First-principles data

Ti5Si3 [P6_3/mcm], one Cl atom captured by the Si monovacancy, Cl coordinated by 9 Ti and 2 Si by PBEsol on rescaled r2SCAN geometries (remark: not checked against measurements) => ZPE-uncorrected E_bind(Cl_i–vacancy) with attraction taken as positive 0.91 eV, vacancy trap binding energy for the chlorine interstitial (attraction positive, r2SCAN ZPVE included) 0.92 eV